Calculated properties

Calculations on an In atom (bonded to 5 O at 2.02 to 2.21 Å) in In-Zn-O in the amorphous phase (In:Zn at. ratio 5:1) (defect-free, melt-quenched sample 7) with LAK on r²SCAN geometries (remark: such values missed their lab check, which had only other elements; a learned potential made the glass) yield a C_Q (e²qQ/h) of ¹¹⁵In of -134 MHz.
Calculations on the gas-phase dissociative electron attachment e⁻ + TeCl(NEt2) → TeCl⁻ + NEt2 with B2GP-PLYP-D3(BJ)//ωB97X-D3(BJ) (remark: not checked against measurements) yield a thermochemical threshold at 0 K of -0.25 eV.
Calculations on a polar orthorhombic Hf0.5Zr0.5O2(001) thin film (space group Pca2_1) with silicon-terminated CoSi2(001) top and bottom electrodes shorted together (ordered-alloy film of 12 cation layers, fluorite-structure CoSi2 strained to the film lattice, monodomain with sharp interfaces, polarization relative to the cubic fluorite phase) with LDA on r²SCAN+rVV10 geometries (remark: not checked against measurements; the electrode is strained by up to 5.1%) yield an electric field across the film thickness (negative when opposing the polarisation) of 0.1 MV/cm.
Calculations on wurtzite AlN carrying Ti on the cation sublattice at 8.33% site occupancy and C on the anion sublattice at 8.33% site occupancy (stress-free, single Al44Ti4C4N44 special quasirandom structure, collective polarization reversal through the hexagonal-BN-like intermediate) with LDA (remark: not checked against measurements) yield a ΔE_sw (switching barrier) of 139.0 meV per formula unit, an E_reversed − E_initial (dopants fixed in place) of 7.3 meV per formula unit and a P_sp (half the switching charge along c) of 132.4 μC/cm².
Calculations on H_i in zincblende BAs (net magnetization 1 μB (q = 0), 0 μB (q = -1), metastable geometry for q = 0) with HISS + one-dimensional multiphonon theory with HSE06 coupling (remark: from an extrapolated curve; such values missed their lab check badly, and real capture can be far faster) yield a direct NMP electron capture cross section, 300 K, charge state 0 of 9.8e-20 cm².
With r2SCAN, we obtain for a Ga atom (bonded to 4 O; to 5 O without the defect; 3.85 Å from the defect) at an O vacancy holding two H (charge 0; as two H on metals; the missing O was bonded to 3 Ga; nearest metals Ga at 1.9 Å, Ga at 2.1 Å, Ga at 2.6 Å, Ga at 3.0 Å and Ga at 3.4 Å) in Ga-Zn-O in the amorphous phase (Ga:Zn at. ratio 5:1) (remark: such values missed their lab check; a learned potential made the glass) a ⁷¹Ga quadrupolar coupling constant C_Q of 28.5 MHz and an EFG asymmetry parameter η of 0.81.
Calculations on interstitial N in zinc-blende GaAs (F-43m) (net spin 0 μB at charge +1 and 1 μB at charge 0, in a metastable form at charge +1) with HISS (remark: such values missed their lab check) yield a vertical emission energy for radiative capture of an electron by the defect in charge state +1 of 1.55 eV and a vertical absorption energy for exciting a valence band electron to the defect at charge +1 of 0.17 eV.
Calculations on SiH3CH3(ads) → SiH2CH3(ads) + H(ads) on WSi2(112) (tetragonal, Si termination, O precoverage 12.9 nm⁻²) (surface cell area 1.24 nm²) with RPBE//rev-vdW-DF2 (remark: not checked against measurements; the surface itself rearranges; may include a further rebuilding of the surface) yield a reaction energy for separately adsorbed reactants and products of 0.08 eV.
With r2SCAN, we obtain for F_i–C_Si in c-Si (net magnetization 1 μB (q = 0), 0 μB (q = -1), metastable geometry for q = -1) (remark: one charge is never the lowest (negative U); one charge would lose its carrier to a band; from an extrapolated curve; such values missed their lab check) an E_rel (q = -1, from the q = 0 geometry) of 0.06 eV and a S (q = -1, from the q = 0 geometry) of 2.9.
With HSE06 on r²SCAN geometries, we obtain for a Zn atom (bonded to 4 O; 2.92 Å from the defect) at an O vacancy holding one H (charge -1; as H on metal; the missing O was bonded to 4 Zn; nearest metals Zn at 1.7 Å, Zn at 1.7 Å, Zn at 1.9 Å, Zn at 2.3 Å and Zn at 3.2 Å) in amorphous In-Zn oxide (In:Zn = 1:2) (remark: such values missed their lab check; a learned potential made the glass; it may ionize in a larger cell; metals trap two of the electrons, and in HSE06 such forms are almost never as stable as charge +1) a ⁶⁷Zn NMR quadrupolar coupling parameter C_Q of 30.1 MHz.
Calculations on an unsupported 6-cation-layer (111) slab cleaved from ferroelectric o-HfO2 (Pca21) (P ∥ c, 1 × (OH⁻ at +P, H⁺ at −P), 2 Al_Hf + 1 V_O per 45 Å² cell, dopants mid-film) with r²SCAN on r²SCAN+rVV10 geometries (remark: not checked against measurements; the doped film is only metastable; sensitive to the arrangement of H; its sign can depend on which middle layer the dopants took) yield a doping-induced shift of the vacuum level at the positive polar face relative to that at the negative polar face of 0.14 eV.
With transition-state theory on PBEsol with r²SCAN+rVV10's prefactor, we obtain for a single Al adatom at an A step (with a square microfacet) of Au(111) (remark: the same calculation in r2SCAN+rVV10 missed its lab check on barriers; the adatom is metastable, as it's lower once it enters or rearranges the surface) an edge-diffusion jump rate per path along the base of the step at 25 °C of 5.8 s⁻¹, an edge-diffusion jump rate per path along the base of the step at 100 °C of 1600 s⁻¹, an edge-diffusion jump rate per path along the base of the step at 250 °C of 920000 s⁻¹ and an edge-diffusion jump rate per path along the base of the step at 400 °C of 3.2e+07 s⁻¹.
Calculations on Cu migration in bulk Ru with PBEsol (remark: the same calculation in r2SCAN missed its lab check) yield an energy of substitutional Cu above the most favourable Cu configuration there of 0.00 eV and a ΔE(Cu_Ru–V_Ru) vs. the lowest-energy Cu configuration there of 2.83 eV.
With PBEsol ΔSCF on r²SCAN geometries, we obtain for an O atom (bonded to 2 Hf at 2.10 to 2.11 Å and 2 Mo at 2.12 to 2.18 Å; 2.6 Å from the defect's centre; 1.7 Å into the monoclinic HfO2(010) from the electrode's outer plane) at interstitial O (1.5 Å outside the electrode's outer plane) in a stack of monoclinic-phase HfO2(010) capacitor with Mo(110) electrodes and 5.6 excess O atoms per nm² (remark: atoms' shifts narrowly missed their lab check; one small model of the interface; the shift's zero is unsure by a few tenths of an eV) an O 1s CLS vs. the average BE 3–5.5 Å from the metal in defect-free m-HfO2(010) of -0.32 eV, an initial-state component of the O 1s CLS vs. the mean line in pristine m-HfO2(010) at 3–5.5 Å from the metal of 0.18 eV and a final-state term of ΔE_B(O 1s) relative to the mean E_B at 3–5.5 Å from the metal in defect-free monoclinic HfO2(010) of -0.50 eV.
Calculations on MoH2(NH3)Cp2 adsorbed on Mo/N-terminated β-Mo2N(001) with rev-vdW-DF2 (remark: an adsorbate's ring lies on the surface, and has nearly left its metal) yield a molybdenum–nitrogen bond length in the adsorbate of 2.28 angstrom.
Calculations on Li_i–N_O in monoclinic HfO2 (charge 0, on the O site with 4 Hf at 2.14 to 2.25 Å, atom: Hf with 6 O at 2.10 to 2.28 Å, 1 N at 2.14 Å and 1 Li at 2.40 Å, 2.1 Å from the defect) with PBEsol ΔSCF on r²SCAN geometries (remark: such values missed their lab check, which had only other elements; the frozen core may make Hf's shifts 10 to 20% too large) yield a Hf 4f binding energy shift with respect to the pristine bulk of -0.42 eV.
Calculations on B on Cd's site in zinc-blende CdTe (F-43m) with HSE06 (remark: this method missed its lab check) yield a most positive thermodynamically stable charge state of 1 e and a lowest stable charge state q of 0.00 e.
Calculations on a W atom (in CH3F4W; bonded to 4 F and C, and to O of the surface) of the adsorbed product of the step O-WF5* + AlMe3 → O-WMeF4* + AlMe2F (earlier: WF6 binds at O-H and loses F as HF) on α-cristobalite SiO2(101) with 4.9 single silanols per nm² (coverage 0.61 per nm²) with r²SCAN ΔSCF on r²SCAN+rVV10 geometries (remark: its lab check passed, but had no case like this; its calibration, in a metal, may not carry over; the product may have lower forms; less sure, as electrons probably drifted into a level that the hole pulls down; functionals disagree widely; less sure for a transition metal in a compound) yield a W 4f7/2 core-level binding energy (CLBE, from the surface's pre-adsorption vacuum level, aligned to one measured peak) of 43.07 eV.
Calculations on SrF2 (Fm-3m) (fluorite-type structure, in shear on (001) along [110], other stresses relaxed) with r2SCAN yield an interatomic distance of the F-F neighbours stretched most by the load at 0% strain in shear of 2.894 angstrom, an interatomic distance of the F-F neighbours stretched most by the load at 1.4% strain in shear of 2.895 angstrom, an interatomic distance of the F-F neighbours stretched most by the load at 3.5% strain in shear of 2.899 angstrom, an interatomic distance of the F-F neighbours stretched most by the load at 7% strain in shear of 2.917 angstrom, an interatomic distance of the F-F neighbours stretched most by the load at 10.5% strain in shear of 2.946 angstrom and an interatomic distance of the F-F neighbours stretched most by the load at 14% strain in shear of 2.986 angstrom.
With r2SCAN, we obtain for Mg diffusion along the Σ5(310)[001] STGB in fcc Rh (remark: this method missed its lab check; may depend on the cell's width) a Q along [001] (formation + migration) of 1.82 eV, an activation energy difference relative to bulk diffusion, along the easiest direction of -1.77 eV and a lowest grain-boundary diffusion activation energy relative to bulk, including the segregation energy of -2.25 eV.
With DD-PBE0 on HSE06 geometries, we obtain for Tc_Ti in antiferrodistortive TiSrO3 (+1 charge state, S = 1, near-C1 symmetry) (remark: some of the distortion may be the host's own) a net spin magnetization summed over all O sites of 0.50 electrons, a net spin magnetization summed over all Sr sites of 0.01 electrons, a net spin magnetization summed over all Tc sites of 1.41 electrons and a net spin magnetization summed over all Ti sites of 0.08 electrons.
With optB86b-vdW on r²SCAN geometries, we obtain for Pd on Ir's site in IrO2 (P42/mnm) (remark: not checked against measurements) a heat of solution of palladium (references: bulk Pd and bulk Ir) of 1.35 eV.
With LC-ωPBE-D3(BJ)/SMD//B3LYP-D4, we obtain for the aqueous cleavage of the Si-O bond of Si(CH3)2(OH)-OSi(OH)3 (a cluster model of a low-k organosilicate) by OH⁻ with N(CH3)4⁺ (3 further explicit waters, etchant at 1 mol/L, its parts already together, associative path) (remark: this method missed its lab check) a Gibbs free energy of association of the separated reactants into the reactant complex at 25 °C of -32.6 kJ/mol, a Gibbs energy of activation for TS1 measured from the separated reactants (Si-O formation and H transfer, 25 °C) of 49.0 kJ/mol, a Gibbs free energy change for forming the intermediate adduct from the separated reactants at 25 °C of 36.0 kJ/mol, a Gibbs free energy change ΔG on going from the separated reactants to the second TS (Si–O scission) at 25 °C of 57.2 kJ/mol and a product-complex free energy at 25 °C, referenced to the free reactants of -7.7 kJ/mol.
Calculations on a single Ir adatom on monolayer h-BN with rev-vdW-DF2 (remark: the same calculation in r2SCAN+rVV10 missed its lab check on metal adatoms; functionals disagree on its spin) yield an adsorption energy relative to the free atom (negative = bound) of -1.318 eV.
With HSE06 ΔSCF on r²SCAN geometries, we obtain for a Zn atom (neighbours O at 1.91, 1.95 and 2.00 Å; H at 1.71 Å; nearest metal Ga at 2.82 Å; 1.71 Å from the defect) at an O vacancy holding one H (charge -1; as H on metal; the missing O was bonded to 2 In and 2 Zn; nearest metals Zn at 1.8 Å, In at 1.9 Å, In at 1.9 Å, Zn at 2.5 Å and Zn at 3.1 Å) in amorphous InGaZnO_x (In/Ga/Zn molar ratio 5/1/6) (remark: not checked against measurements; a learned potential made the glass; the structure isn't a minimum in HSE06; metals trap two of the electrons, and in HSE06 such forms are almost never as stable as charge +1; without the cell's charged background, about 0.2 eV higher per unit of positive charge) a Zn 2p binding energy relative to the average for zinc in the defect-free film of 0.48 eV.
With LAK on r²SCAN geometries, we obtain for a metal with a share of the trapped electrons at interstitial H (charge -1; with two electrons trapped on metals) in amorphous InGaZnO_x (In/Ga/Zn molar ratio 2/3/1) (remark: such values missed their lab check, which had only other elements; a learned potential made the glass; some sites may ionize in a larger cell; some sites aren't minima in HSE06; some sites include a lasting rearrangement of the glass; most sites are probably less stable than at charge +1) a mean magnitude of the ¹¹⁵In quadrupolar coupling constant C_Q over 33 sites where that atom is In of 284 MHz, a minimum magnitude of the ¹¹⁵In quadrupolar coupling constant C_Q over 33 In sites of 133 MHz, a largest absolute ¹¹⁵In quadrupole coupling constant C_Q among 33 sites where the atom is In of 512 MHz, a 1σ spread in the magnitude of C_Q(¹¹⁵In) across 33 In sites of 87 MHz, a mean magnitude of the ¹¹⁵In quadrupolar coupling constant C_Q over the 7 sites coordinated by 3 O of 297 MHz and a mean magnitude of the ¹¹⁵In quadrupolar coupling constant C_Q over the 22 sites coordinated by 4 O of 285 MHz.
With a mean-field microkinetic model on rev-vdW-DF2 (worse than guessing on published processes), we obtain for thermal ALD of TiSi on Si-terminated TiSi(210) (axes b < c < a) from Ti(CH3)2Cp2, then Si2H6 (doses: 10 Pa for 2 s then 100 Pa for 10 s, with 5 s purges) (remark: this model missed its lab check; growth from the precursor alone may be false; the model has no sink for the precursor's carbon, so any that stays limits growth; no growth of TiSi, with solid C favoured; that may be false, as this functional puts deposition too far uphill; not yet steady) a net number of Si atoms deposited per unit area per cycle at 300 °C of 0.0076 atoms/nm² and a net number of Ti atoms deposited per unit area per cycle at 300 °C of 0.00 atoms/nm².
With ωB97M-V//r²SCAN+rVV10, we obtain for pyridine adsorbed on hydroxylated α-Al2O3(1-102), with 4.1 terminal OH and 4.1 bridging OH per nm² (coverage 0.82 × 10¹⁴ cm⁻², molecular state) (remark: not checked against measurements) an adsorption energy, defined as E(adsorbate/surface) − E(surface) − E(free adsorbate) of -1.70 eV.
Calculations on a Zn atom (bonded to 4 O; 2.89 Å from the defect) at interstitial H (charge -1; as H on metal; nearest metals In at 1.8 Å, In at 1.9 Å, Zn at 2.9 Å, Zn at 3.0 Å and Zn at 3.2 Å) in amorphous In-Zn oxide (In:Zn = 1:1) with r2SCAN (remark: not checked against measurements; a learned potential made the glass; usually not the lowest form at this charge; without the cell's charged background, about 0.2 eV higher per unit of positive charge; with the core hole its sign may differ) yield an initial-state Zn 1s core-level shift (CLS) from the mean Zn binding energy in the defect-free film of -0.18 eV and an initial-state Zn 1s core-level binding energy shift relative to the same atom in the defect-free structure of 0.07 eV.
Calculations on a (001) superlattice of perovskite SrTiO3 and SrHfO3 (1 and 3 cation planes in turn, stress-free, space group Pc) with r²SCAN+rVV10 (remark: not checked against measurements) yield an effective CN of Ti atoms of 4.9, a maximum deviation of titanium from its ideal crystallographic position of 0.20 angstrom, an average bond length at the Hf sites of 2.070 angstrom, a shortest nearest-neighbour bond length at Hf sites of 2.051 angstrom, an effective CN of Hf atoms of 6 and a maximum deviation of hafnium from its ideal crystallographic position of 0.09 angstrom.
Calculations on an In atom (bonded to 6 O; 3.15 Å from the defect) at interstitial H (charge +1; as a hydroxyl; nearest metals Ga at 2.4 Å, In at 2.6 Å, Ga at 2.7 Å, Ga at 2.7 Å and In at 3.2 Å) in amorphous InGaZnO_x (In/Ga/Zn molar ratio 3/2/1) with r2SCAN (remark: not checked against measurements; a learned potential made the glass; without the cell's charged background, about 0.2 eV higher per unit of positive charge; with the core hole its sign may differ) yield an initial-state In 1s core-level shift (CLS) from the mean In binding energy in the defect-free film of 0.05 eV and an initial-state In 1s core-level binding energy shift relative to the same atom in the defect-free structure of 0.08 eV.
Calculations on an O atom (neighbours Ga at 1.91 Å (which has 5 O), Zn at 1.92 Å (4 O), In at 2.44 Å (6 O)) in amorphous InGaZnO_x (In/Ga/Zn molar ratio 1/4/1) (quenched sample no. 3, free of defects, convolved with a 1 eV broadening function, energies calibrated on the observed peak of ZnO) with LAK with a full core hole on r²SCAN geometries (remark: such values missed their lab check; a learned potential made the glass) yield a X-ray absorption onset E_onset at the O K edge (0.25 Mb criterion) of 531.39 eV, an O K-edge absorption centroid position in the 528–548 eV window of 538.52 eV, a location of the 1st of 4 maxima in the O K-edge absorption cross-section of 533.2 eV, an O K-edge NEXAFS peak energy (2nd peak out of 4) of 537.6 eV, an E_peak (O K-edge absorption, peak 3 of 4) of 540.4 eV and an energy position of peak 4 of 4 in the O K-edge X-ray absorption near-edge structure of 545.9 eV.